Calculations on wz-GaN:Ca,Zr with 16.7% Ca and 16.7% Zr as percentages of all cation sites (film orientation (0001), -2% biaxial strain, single quasi-random Ga32Ca8Zr8N48 supercell, mono-domain) with r²SCAN (remark: the same calculation in r2SCAN+rVV10 missed its lab check) yield an effective piezoelectric coefficient d33,f of a clamped film along the film normal of 3.27 pm/V.
With r²SCAN+rVV10, we obtain for Pca2₁ ZrO2 with Ca on 6.25% and Mo on 6.25% of the cation sites (unstressed, one Zr28Ca2Mo2O64 special quasi-random structure, single-domain, long axis labelled 1, positive 3 along the polarization relative to the fluorite parent phase) (remark: not checked against measurements) a thin-film piezoelectric coefficient d33,f along c, substrate-clamped of -6.19 pm/V.
Calculations on Nd-substituted polar orthorhombic ZrO2 with Nd on 6.25% of cation sites and 1.56% of the O sites vacant to compensate it (single-domain (111) epitaxial film at +2% in-plane biaxial strain, single Zr30Nd2O63 SQS, 1 ∥ long axis, 3 ∥ polarization defined relative to the fluorite phase) with GGA-PBEsol (remark: not checked against measurements) yield an effective piezoelectric coefficient d33,f of a clamped film along the film normal of 0.06 pm/V.
With GGA-PBEsol, we obtain for wurtzite GaN with Ca on 8.33% of the cation sites and Si on 8.33% of the cation sites ((0001) film at 0% biaxial strain, one quasi-random Ga40Ca4Si4N48 cell, single domain) (remark: the same calculation in r2SCAN+rVV10 missed its lab check) an effective piezoelectric coefficient d33,f of a clamped film along the film normal of 2.39 pm/V.
With GGA-PBEsol, we obtain for Y-substituted polar orthorhombic HfO2 with Y on 12.5% of cation sites and 3.12% of the O sites vacant to compensate it (single-domain (001) epitaxial film at -2% in-plane biaxial strain, single Hf28Y4O62 SQS, 1 ∥ long axis, 3 ∥ polarization defined relative to the fluorite phase) (remark: not checked against measurements) an effective piezoelectric coefficient d33,f of a clamped film along the film normal of -0.66 pm/V.
With r²SCAN, we obtain for polar orthorhombic (Pca21) ZrO2 with Sr on 6.25% of the cation sites and W on 6.25% of the cation sites (stress-free, one quasi-random Zr28Sr2W2O64 cell, single domain, axis 1 the long one and 3 along the polarization as counted from fluorite) (remark: not checked against measurements) a thin-film piezoelectric coefficient d33,f along c, substrate-clamped of -8.64 pm/V.